[ωB97M-V//ωB97X-D3(BJ)] gaseous Ti(OMe)3, name: trimethoxotitanium (remark: more diffuse functions might bind the anion more): Ti 3d share of the extra electron's orbital in the relaxed anion = 65 %, Ti 4s share of the extra electron's orbital in the relaxed anion = 30 %, share of the extra electron's orbital in the relaxed anion that lies outside the free atoms' occupied shells = 4 %, root-mean-square radius of the extra electron's orbital in the relaxed anion = 1.9 Å